gas-phase reaction Al(NMe2)(OiPr)2 → Al(NMe2)(OiPr) + OiPr | ωB97M(2)//PBE0-D3(BJ) (remark: not checked against measurements) | bond dissociation enthalpy at 298 K: 484.4 kJ/mol
reaction Rh(C2H4)2(Cp)* + O* → Rh(C2H4)2* + cyclo[CH(O)CHCHCHCH]* on Rh(211) | r2SCAN+rVV10//rev-vdW-DF2 (remark: the same calculation in rev-vdW-DF2 missed its lab check; the barrier may be far too high, as the path may not begin at the reactant's lowest pose; only an estimate, as no saddle converged; the slab's lower magnetic state isn't used) | activation barrier with respect to the separately adsorbed reactants: 0.83 eV
InGaZnO₄ in a low-density amorphous state at 5.53 g/cm³, In atom (bonded to 6 O; 3.80 Å from the defect) at an O vacancy (charge 0; the missing O was bonded to 3 In; nearest metals In at 1.8 Å, In at 2.3 Å, In at 2.3 Å, Ga at 3.6 Å and Zn at 3.6 Å) | LAK on r2SCAN geometries (remark: such values missed their lab check, which had only other elements; a learned potential made the glass) | indium-115 quadrupolar coupling C_Q: -189 MHz
clean (001) surface of monoclinic HfO₂, ordered monolayer of the phosphonic acid C2H7O3P (R-PO(OH)2 → RPO3H* + H*, R = ethyl, H* on a surface anion), grafting density 2.53 molecules/nm², 2 per simulation cell | optB88-vdW on rev-vdW-DF2 geometries (remark: this kind of calculation missed its lab check; such changes were mostly too negative; protons moved, so the layer isn't quite the equation's product; includes a rearrangement of the surface) | ΔΦ (vacuum level shift, no band bending): -2.21 eV
the aqueous cleavage of the Al-Sb bond of Al(OH)2(H2O)-SbH2 (a cluster model of AlSb) by HCl, 3 further explicit waters, etchant at 1 mol/L, its parts already together, a path on which the metal first binds the new group | ωB97M-V/SMD//B3LYP-D4 (remark: this method missed its lab check; the metal has fewer neighbors than in many solids, so may react far more easily than its film; the metal may hold too few waters; ωB97M-V's barriers on metals are below measured ones) | gas-phase electronic component of the free-energy barrier at 25 °C: 114.0 kJ/mol | implicit solvation contribution to the free energy barrier at 25 °C: -87.6 kJ/mol | ΔZPE‡ at 25 °C: 0.0 kJ/mol | thermal enthalpy contribution to ΔG‡ at 25 °C: -4.8 kJ/mol | −TΔS contribution to ΔG‡ at 25 °C: 10.5 kJ/mol
bimolecular gas-phase abstraction step CH₃ + TiCl₄ → CH₃Cl + TiCl₃ | transition-state theory with Eckart tunneling on ωB97M-V//ωB97X-D3(BJ) (remark: not checked against measurements) | log₁₀ reaction probability per collision (100 °C, high-pressure limit): -8.4 | log₁₀ reaction probability per collision (200 °C, high-pressure limit): -7.2 | log₁₀ reaction probability per collision (300 °C, high-pressure limit): -6.4 | log₁₀ reaction probability per collision (400 °C, high-pressure limit): -5.8
amorphous Si₃N₄ film surface with NH₂ and NH site densities of 4.3 and 4.3 nm⁻², respectively, HfI4 adsorbed on a full inhibitor layer of acetylacetone (enol) (bound by Hacac + NH2* → C5H7O2* + NH3; 3.4 per nm²), less one molecule per cell,, cell footprint 1.16 nm², gas pressure set to 10 Pa | transition-state theory on rev-vdW-DF2//r2SCAN+rVV10 (remark: not checked against measurements; one patch of a glass that a learned potential made; the slab has a lower form; with estimated vibrations) | common logarithm of the fraction of sites occupied by the intact molecule at equilibrium at 250 °C, disregarding reactions: -0.9
SiC (No. 186), 4H polytype, [0001] uniaxial compression, all other stress components zero | r2SCAN meta-GGA | separation of the silicon–carbon neighbours most extended by the load at 21% applied compressive strain: 1.865 Å | separation of the silicon–carbon neighbours most extended by the load at 21.5% applied compressive strain: 1.868 Å | separation of the silicon–carbon neighbours most extended by the load at 22% applied compressive strain: 1.871 Å